* VMoPtNi [Pmmm]: PET-OMat-S (machine-learned potential) formation enthalpy -0.28 eV per atom
* Nb2CN [Cmc21]: DFT-LDA formation enthalpy -1.05 eV per atom
* Ba3Y [P4/mmm]: WC (remark: doubtful: it relaxed to a cell whose proportions differ from the given one's by over 8%) formation enthalpy 0.14 eV per atom
* VWN [P31m]: DFT-LDA (remark: doubtful: it includes the strain energy of another functional's geometry) formation enthalpy -0.84 eV per atom
* Au2Al [P21/m]: N12 formation enthalpy -0.26 eV per atom [measured: Au2Al (phase not stated): formation enthalpy -25 kcal/mol (298 K)]
* Sc4Bi3Te [Cmmm]: PET-MAD-S 1.6 (machine-learned potential) formation enthalpy -1.00 eV per atom
* ZnSnTe2 [R-3m]: LDA+SOC formation enthalpy -0.20 eV per atom
* ordered Ga0.8Al0.2N [Imm2]: PET-OMat-S (machine-learned potential) formation enthalpy -0.70 eV per atom
* Pb3Sn3Se2Te4 [C2/m]: rVV10 (remark: doubtful: it includes the strain energy of another functional's geometry) formation enthalpy -0.39 eV per atom
* ZnAlSbS [R3m]: DFT-LDA (remark: doubtful: it includes the strain energy of another functional's geometry) formation enthalpy -0.44 eV per atom
* BaGa3Al4 [P4/mmm]: r²SCAN formation enthalpy -0.26 eV per atom
* Au3Ge [Pm-3m]: HSE formation enthalpy 0.14 eV per atom